Calculated properties

crystal	symmetry	case	functional	remark	result
FeRhS₄	P2₁/c	-	MS-PBEl	-	N(E) within ~0.4 eV of E_F 0.638 states/eV per atom
dimolybdenum carbide	P3̄1m	Co_Mo, 1 in 18	PBEsol	-	N(E) within ~0.4 eV of E_F 0.652 states/eV per atom
Zr₂WTi₂C₅	R3m	-	r2SCAN+D3(BJ)	-	N(E) within ~0.4 eV of E_F 0.234 states/eV per atom
Cr₄SnSe₈	F4̄3m	-	LDA	-	N(E) within ~0.4 eV of E_F 0.368 states/eV per atom; degree of spin polarisation around E_F 57.75 %; largest atomic spin magnetic moment 2.818 μB
Sr₄Ag	Pm3̄m	Hᵢ⁰, 35-atom cell	optB88-vdW	-	N(E) within ~0.4 eV of E_F 0.901 states/eV per atom
HfTi₃Pd₂	P4mm	V_Pd⁰ (8-fold site), 24-atom cell	r2SCAN+rVV10	-	N(E) within ~0.4 eV of E_F 0.785 states/eV per atom
LaCoNi	P6̄m2	Coᵢ⁰, 24-atom cell	r2SCAN	doubtful: the average over energy may be far from the value at the Fermi level itself, and can even change the other way	N(E) within ~0.4 eV of E_F 0.810 states/eV per atom
La2Zn5Sn	P21/m	-	r2SCAN	-	N(E) within ~0.4 eV of E_F 0.439 states/eV per atom
MgScNiCu	F-43m	-	SG4	-	N(E) within ~0.4 eV of E_F 0.660 states/eV per atom
Ti₂WTa₂C₅	R3m	-	r2SCAN+SOC	-	N(E) within ~0.4 eV of E_F 0.297 states/eV per atom
Nb₄VC₂N₃	Amm2	-	SCAN+rVV10	-	N(E) within ~0.4 eV of E_F 0.494 states/eV per atom
NbSn₂S₅Se	P1	In_Sn (next to 6 S), 1 in 8	optB88-vdW	-	N(E) within ~0.4 eV of E_F 0.226 states/eV per atom